Simulation summary

With LC-ωPBE-D3(BJ)/SMD//B3LYP-D4, we obtain for OH⁻-mediated Si–Ge bond breaking with N(CH3)4⁺ participation in the SiGe model compound SiH2(OH)-GeH3 in water (3 more waters included explicitly, 1 mol dm⁻³ etchant with its components already associated, proceeds associatively) (remark: this method missed its lab check) a Gibbs energy of the reactant complex relative to the separated reactants (25 °C) of -21.2 kJ/mol, a Gibbs energy of the first transition state relative to the separated reactants (Si-O forms and H transfer, 25 °C) of 27.9 kJ/mol, a Gibbs energy of the first intermediate relative to the separated reactants (adduct, 25 °C) of 9.9 kJ/mol, a Gibbs energy of the second transition state relative to the separated reactants (Si-Ge breaks, 25 °C) of 13.0 kJ/mol, a Gibbs energy of the second intermediate relative to the separated reactants (with the bond broken and a new group on the center, 25 °C) of -20.8 kJ/mol and a Gibbs energy of the third transition state relative to the separated reactants (H transfer, 25 °C) of -10.2 kJ/mol.